- In2PAs (R3m): LDA bulk elastic modulus 64 GPa
- TiSSe (P-3m1), using the HfSSe cell parameters: r2SCAN+D3(BJ) bulk elastic modulus 16 GPa
- Na3AsSe3 (R3c): SevenNet-l3i5+D3(BJ) (machine-learned potential) bulk elastic modulus 25 GPa
- hR6-CaSi2: PBEsol bulk elastic modulus 66 GPa
- barium strontium tin oxide Ba3SrSn2O8 (Amm2): rigid-ion Morse (force field) bulk elastic modulus 102 GPa
- HfTiC2 (P4/mmm): PET-OMAD-S (machine-learned potential) bulk elastic modulus 248 GPa
- CeLaCu4 (F-43m): PET-OMat-S (machine-learned potential) bulk elastic modulus 75 GPa
- rock salt NbC: PBE bulk elastic modulus 302 GPa; vs measured: bulk modulus = 311 GPa (NaCl type)